DFT results

[r²SCAN+rVV10] OH-terminated amorphous HfO2 (6.7 nm⁻² initially) after OH-to-Cl exchange of 0.8 nm⁻², cell area 1.20 nm² (remark: from a provisional projection; one patch of a glass that a learned potential made): average ICOHP of the Cl-Hf bonds for added Cl coordinated to 1 Hf = -4.30 eV, average Cl–Hf ICOBI of added Cl atoms coordinated to 1 Hf = 0.67